DFT results

Formula	Space group	Case	Functional	Remark	¹⁷⁷Hf isotropic hyperfine parameter a_iso [MHz]	¹⁷⁷Hf anisotropic hyperfine parameter b (A∥ = a + 2b) [MHz]
Hf1 O4 Si1	I41/amd	yttrium-yttrium pair (YHf–YHf), charge 0, spin 1, about C2h symmetry, nucleus: Hf with 8 O at 2.10 to 2.30 Å, 4.14 Å from the atom with the most spin, mean of 2 alike	DD-PBE0 on HSE06 geometries	the isotropic part lacks core polarization	-1.20	0.11
monoclinic HfO2	P21/c	yttrium-zirconium pair (YHf–ZrHf), charge +1, spin 1, about C1 symmetry, nucleus: Hf with 7 O at 2.08 to 2.15 Å, 2.15 Å from the atom with the most spin	HSE06	the isotropic part lacks core polarization	-20.9	-0.19
Hf1 O4 Zr1	Pc	lanthanum-yttrium pair (LaHf–YHf), polar orthorhombic phase, Hf and Zr in alternate (001) planes, charge -1, spin 1/2, about C1 symmetry, nucleus: Hf with 7 O at 2.05 to 2.19 Å, 3.12 Å from the atom with the most spin	HSE06	this charge is never the stable one; the isotropic part lacks core polarization	-7.77	-0.27
Al1 N1	-	hafnium-vacancy pair (HfAl–VN), charge +1, spin 1/2, about Cs symmetry, nucleus: Hf with 4 N at 2.04 to 2.88 Å, part of the defect and with the most spin	PBEsol on HSE06 geometries	hardly checked against measurements for such a metal; the orbital term is left out, and may be large; the isotropic part lacks core polarization	20.4	26.4
monoclinic ZrO2	P21/c	Hf on Zr's site next to N on O's site, charge +2, spin 1/2, on the O site with 3 Zr at a mean 2.09 Å, about C1 symmetry, nucleus: Hf with 6 O at 2.06 to 2.25 Å and 1 N at 2.24 Å, part of the defect, 2.24 Å from the atom with the most spin	PBEsol on HSE06 geometries	the isotropic part lacks core polarization	-12.7	-0.62
A-La2O3	-	hafnium-vacancy pair (HfLa–VO), charge -2, spin 3/2, on the O site with 4 La at a mean 2.39 Å, about C3v symmetry, nucleus: Hf with 3 O at 2.02 Å, part of the defect, 3.41 Å from the atom with the most spin	HSE06	hardly checked against measurements for such a metal; the ground state is unsure; the isotropic part lacks core polarization	-86.2	1.60
β-Si3N4	-	hafnium-silicon pair (HfSi–SiN), charge 0, spin 1/2, on the N site with 3 Si at a mean 1.74 Å, about C1 symmetry, nucleus: Hf with 4 N at 2.02 to 2.83 Å, part of the defect, 2.68 Å from the atom with the most spin	DD-PBE0 on HSE06 geometries	the isotropic part lacks core polarization	2.60	12.7